DFT results

[r²SCAN] AuAg2Cu2Pd2 (C2/m): Pd 4d partial density of states at the Fermi level per eV per Pd atom = 0.31, Cu 3d partial density of states at the Fermi level per eV per Cu atom = 0.082, Ag 4d partial density of states at the Fermi level per eV per Ag atom = 0.051, Au 5d partial density of states at the Fermi level per eV per Au atom = 0.061
[r²SCAN] Ag7Mg12Sr2 (P-6): Sr 4d partial density of states at the Fermi level per eV per Sr atom = 0.87, Ag 4d partial density of states at the Fermi level per eV per Ag atom = 0.028
[r²SCAN] Au3YCa (Cmcm): Ca 3d partial density of states at the Fermi level per eV per Ca atom = 0.54, Y 4d partial density of states at the Fermi level per eV per Y atom = 1.16, Au 5d partial density of states at the Fermi level per eV per Au atom = 0.056
[r²SCAN] ScZr3Sn (P-1): Sc 3d partial density of states at the Fermi level per eV per Sc atom = 0.68, Zr 4d partial density of states at the Fermi level per eV per Zr atom = 0.79, Sn 5s partial density of states at the Fermi level per eV per Sn atom = 0.021, Sn 5p partial density of states at the Fermi level per eV per Sn atom = 0.25
[r²SCAN] ZnRh3Ta2 (P-3m1): Ta 5d partial density of states at the Fermi level per eV per Ta atom = 0.78, Rh 4d partial density of states at the Fermi level per eV per Rh atom = 0.45, Zn 3d partial density of states at the Fermi level per eV per Zn atom = 0.005
[r²SCAN] Rh2Sr2Si (C2/c): Sr 4d partial density of states at the Fermi level per eV per Sr atom = 0.32, Rh 4d partial density of states at the Fermi level per eV per Rh atom = 0.44, Si 3p partial density of states at the Fermi level per eV per Si atom = 0.64
[r²SCAN] CaLa2PdPt2Sn3 (Amm2): Ca 3d partial density of states at the Fermi level per eV per Ca atom = 0.22, La 5d partial density of states at the Fermi level per eV per La atom = 0.45, La 4f partial density of states at the Fermi level per eV per La atom = 0.058, Pd 4d partial density of states at the Fermi level per eV per Pd atom = 0.17, Pt 5d partial density of states at the Fermi level per eV per Pt atom = 0.16, Sn 5s partial density of states at the Fermi level per eV per Sn atom = 0.037
[r²SCAN] Cu2Y2Si3 (Cmcm): Y 4d partial density of states at the Fermi level per eV per Y atom = 0.36, Cu 3d partial density of states at the Fermi level per eV per Cu atom = 0.064, Si 3p partial density of states at the Fermi level per eV per Si atom = 0.15
[r2SCAN+rVV10] La2SrAs3 (P-3m1): Sr 4d partial density of states at the Fermi level per eV per Sr atom = 0.32, La 5d partial density of states at the Fermi level per eV per La atom = 0.21, La 4f partial density of states at the Fermi level per eV per La atom = 0.16, As 4s partial density of states at the Fermi level per eV per As atom = 0.004, As 4p partial density of states at the Fermi level per eV per As atom = 1.28
[r²SCAN] Sn2ScSr3O9 (P-3m1): Sr 4d partial density of states at the Fermi level per eV per Sr atom = 0.029, Sc 3d partial density of states at the Fermi level per eV per Sc atom = 0.007, Sn 5s partial density of states at the Fermi level per eV per Sn atom = 0.00, Sn 5p partial density of states at the Fermi level per eV per Sn atom = 0.006, O 2p partial density of states at the Fermi level per eV per O atom = 0.53
[r²SCAN] Ru12Zr2Si7 (P-6): Zr 4d partial density of states at the Fermi level per eV per Zr atom = 0.61, Ru 4d partial density of states at the Fermi level per eV per Ru atom = 1.05, Si 3p partial density of states at the Fermi level per eV per Si atom = 0.18
[r²SCAN] Ni12MnGe3 (P4/mmm): Mn 3d partial density of states at the Fermi level per eV per Mn atom = 0.19, Ni 3d partial density of states at the Fermi level per eV per Ni atom = 0.71, Ge 4s partial density of states at the Fermi level per eV per Ge atom = 0.032, Ge 4p partial density of states at the Fermi level per eV per Ge atom = 0.15
[r²SCAN] GaFe8Zr3 (R3m): Zr 4d partial density of states at the Fermi level per eV per Zr atom = 0.48, Fe 3d partial density of states at the Fermi level per eV per Fe atom = 0.45, Ga 4s partial density of states at the Fermi level per eV per Ga atom = 0.045, Ga 4p partial density of states at the Fermi level per eV per Ga atom = 0.40
[r²SCAN] Ga4Pt2RhBa (R-3m): Ba 5d partial density of states at the Fermi level per eV per Ba atom = 0.48, Rh 4d partial density of states at the Fermi level per eV per Rh atom = 0.71, Pt 5d partial density of states at the Fermi level per eV per Pt atom = 0.44, Ga 4s partial density of states at the Fermi level per eV per Ga atom = 0.10, Ga 4p partial density of states at the Fermi level per eV per Ga atom = 0.41
[r2SCAN+U+rVV10] MnPb2CsBr8 (P-1): Pb 6s partial density of states at the Fermi level per eV per Pb atom = 0.003, Pb 6p partial density of states at the Fermi level per eV per Pb atom = 0.004, Mn 3d partial density of states at the Fermi level per eV per Mn atom = 0.42, Br 4p partial density of states at the Fermi level per eV per Br atom = 0.20
[r²SCAN] Sc8As3PS4 (R-3m): Sc 3d partial density of states at the Fermi level per eV per Sc atom = 0.62, As 4s partial density of states at the Fermi level per eV per As atom = 0.003, As 4p partial density of states at the Fermi level per eV per As atom = 0.074, P 3p partial density of states at the Fermi level per eV per P atom = 0.055, S 3p partial density of states at the Fermi level per eV per S atom = 0.057